Computed values

rhombohedral TaCo (R-3m) | r2SCAN meta-GGA | N(E) within ~0.2 eV of EF: 0.858 states/eV per atom | ⟨vF⟩: 4.337 10⁵ m/s | spin polarization ratio near the Fermi energy: -11.59 % | maximum local spin moment: 1.632 Bohr magnetons | total energy with respect to the Pnma structure: 392.4 meV/atom
NbV3Mo2Si2 (Pmm2), +1.5% uniaxial strain along [010], other dimensions held | r2SCAN+SOC | N(E) within ~0.2 eV of EF: 0.611 states/eV per atom
fluorite-type lead dioxide | rev-vdW-DF2 | N(E) within ~0.2 eV of EF: 0.327 states/eV per atom | ⟨vF⟩: 2.051 10⁵ m/s
cubic Ba2UCoS6 (Fm-3m) | AM05 | N(E) within ~0.2 eV of EF: 0.834 states/eV per atom | spin polarization ratio near the Fermi energy: 94.91 % | maximum local spin moment: 0.601 Bohr magnetons
tetragonal PtAlIn (P4/nmm), +0.75% uniaxial strain along [100] | GGA-PBEsol | N(E) within ~0.2 eV of EF: 0.386 states/eV per atom | strain energy Es: 0.398 meV/atom | uniaxial stress (tension positive): 0.790 GPa
NdGa2Sb (P4/mmm) | r2SCAN meta-GGA | N(E) within ~0.2 eV of EF: 0.969 states/eV per atom | spin polarization ratio near the Fermi energy: 55.12 % | maximum local spin moment: 2.834 Bohr magnetons
B2 rhodium aluminide | LAK | N(E) within ~0.2 eV of EF: 0.256 states/eV per atom | ⟨vF⟩: 5.820 10⁵ m/s
rhombohedral Cd2Zn3Ga3 (R32), +3% biaxial strain in the (0001) plane, other dimensions held | r2SCAN meta-GGA (remark: doubtful) | N(E) within ~0.2 eV of EF: 0.337 states/eV per atom
orthorhombic Bi3Sb2Se (Immm) | HSE12s+SOC | N(E) within ~0.2 eV of EF: 0.431 states/eV per atom
tetragonal NbFeBC (P4/nmm), on the lattice of HfFeBC | MS2 | N(E) within ~0.2 eV of EF: 0.274 states/eV per atom | spin polarization ratio near the Fermi energy: 21.23 % | maximum local spin moment: 1.857 Bohr magnetons
tetragonal carbon (C) (I4/mmm) | OFR2 | N(E) within ~0.2 eV of EF: 0.410 states/eV per atom | ⟨vF⟩: 7.833 10⁵ m/s
hexagonal Co2Ag2GaSb (P-6m2) | MS1 | N(E) within ~0.2 eV of EF: 0.658 states/eV per atom